Simulation summary

## chalcopyrite AgAlS2
DFT (r2SCAN) results
remark: doubtful: it includes the strain energy of another functional's geometry
formation energy from the elements: -0.92 eV atom⁻¹

## tetragonal NiPtFe2 in #123, superlattice with a 1 + 1 repeat
DFT-PBE results
crystal density: 11.91 g/cm3
average nearest-neighbor distance ⟨d_NN⟩: 2.558 Å
unit cell dimension a: 2.650 Å
c-axis lattice parameter: 7.254 Å
mean separation ⟨d⟩ between nickel and its 12 closest neighbors: 2.568 Å
mean separation ⟨d⟩ between platinum and its 12 closest neighbors: 2.677 Å

## tetragonal Fe2Co4MnNi in #123, superlattice with a 1 + 1 repeat
MACE-MPA-0 (machine-learned potential) results
bulk modulus K: 143 GPa

## trigonal GdScO3 in #164, superlattice with a 2 + 2 repeat
DFT-PBE results
formation energy from the elements: -3.35 eV atom⁻¹

## trigonal Cd4BiAsCl2 in #156, superlattice with a 1 + 1 repeat
PET-MAD-S 1.6 (machine-learned potential) results
polycrystalline shear modulus in the Voigt-Reuss-Hill approximation: 5.49 GPa
Young's modulus (Voigt–Reuss–Hill average): 15.44 GPa
elastic stiffness coefficient c11: 44.93 GPa
elastic stiffness coefficient c12: 37.52 GPa
elastic stiffness coefficient c13: 21.60 GPa
elastic stiffness coefficient c33: 24.78 GPa

## monoclinic ZrSeTe in #12
PBE+D3(BJ) results
cell volume per atom: 26.6 Å^3/atom

## monoclinic BiSbSe3 in #9
MACE-MPA-0 (machine-learned potential) results
formation energy from the elements: -0.26 eV atom⁻¹

## orthorhombic In4P2SbAs in #25, superlattice with a 1 + 1 repeat
DFT-PBEsol results
mean separation ⟨d⟩ between antimony and its 4 closest neighbors: 2.774 Å